DFT results

PET-OMAD-S (machine-learned potential) predicts that the neutral point defect V_Ge (site 3 of 6) in Sn3Ge7Si2 [C2] (36-atom supercell, elemental reference states) has a formation energy of 2.14 eV.
r²SCAN+D3(BJ)-ATM+SOC gives a neutral Sn vacancy in ScCuSnS3 [Cmc21] (36-atom cell, from the pure elements) (remark: doubtful: it includes the strain energy of another functional's geometry) a formation energy of 1.21 eV.
MS-B86bl predicts that the neutral point defect Y_Hf in HfY2N3 [P-3m1] (24-atom supercell, elemental reference states) (remark: doubtful: it includes the strain energy of another functional's geometry) has a formation energy of 0.16 eV.
PET-OMat-S (machine-learned potential) predicts that the neutral point defect V_Ni in Ni3Mg2B [R-3m] (24-atom supercell, elemental reference states) has a formation energy of 1.69 eV.
HSE06 hybrid DFT gives a neutral C-on-Ge antisite in GeSi3C [R-3m] (40-atom cell, from the pure elements) (remark: doubtful: it includes the strain energy of another functional's geometry) a formation energy of 4.90 eV.
DFT (PBEsol) predicts that the neutral point defect Ga_Ni in GaNiFe2 [F-43m] (32-atom supercell, elemental reference states) has a formation energy of 0.72 eV.
r²SCAN+SOC gives the neutral point defect V_Mg (site 3 of 4) in Ag4Mg7Ca3 [C2/m] (42-atom supercell, elemental reference states) (remark: doubtful: it includes the strain energy of another functional's geometry) a formation energy of 1.08 eV.
r2SCAN meta-GGA gives the neutral point defect V_Y (next to 8 Mg and 6 Y) in ScY3Mg2 [P4/mmm] (54-atom supercell, elemental reference states) a formation energy of 1.87 eV.
SevenNet-0 (machine-learned potential) predicts that the neutral point defect V_In (site 5 of 6) in AlIn6As2Sb5 [Cm] (42-atom supercell, elemental reference states) has a formation energy of 1.76 eV.
DFT-LDA gives the neutral point defect H_i in GaAgSc [P-6m2] (36-atom supercell, elemental reference states) (remark: doubtful: it includes the strain energy of another functional's geometry) a formation energy of -0.26 eV.
PET-OMAD-S (machine-learned potential) predicts that the neutral point defect V_N (site 6 of 7) in Al6Ga2N7P [P3m1] (48-atom supercell, elemental reference states) has a formation energy of 4.64 eV.
r2SCAN meta-GGA gives a neutral Pt vacancy (site 1 of 3) in La2Pt4Al3Sn [P-4m2] (30-atom cell, from the pure elements) a formation energy of 2.17 eV.
rev-vdW-DF2 gives a neutral La-on-Ir antisite (site 3 of 3) in La2Ir4RhGe3 [P-4m2] (30-atom cell, from the pure elements) (remark: doubtful: it includes the strain energy of another functional's geometry) a formation energy of 1.72 eV.
DFT (PBEsol) predicts that a neutral Zn vacancy in LaZnSi [P63/mmc] (24-atom cell, from the pure elements) has a formation energy of 1.65 eV.
DFT (PBEsol) gives a neutral Cd vacancy (site 5 of 6) in Cd6SSe3Te2 [Pm] (24-atom cell, from the pure elements) a formation energy of 2.90 eV.
r²SCAN+SOC predicts that the neutral point defect Zn_i in Ga3ZnLa [I4mm] (25-atom supercell, elemental reference states) has a formation energy of 2.97 eV.